DFT results

Calculations on a W atom occupying a Hf lattice site complexed with an Al atom occupying a Hf lattice site in baddeleyite-type HfO₂ (charge 0, spin 1/2, about C1 symmetry, nucleus: O with 1 W at 2.16 Å, 2 Hf at 2.16 to 2.37 Å, 1 Al at 2.18 Å and 1 O at 2.47 Å, 2.16 Å from the atom with the most spin) with r²SCAN on HSE06 geometries (remark: in a test radical the isotropic part was over 25% off the all-electron value) yield a ¹⁷O isotropic hyperfine coupling constant of -2.98 MHz and an electron–nuclear dipolar coupling constant T for ¹⁷O (A∥ = A_iso + 2T) of -3.81 MHz.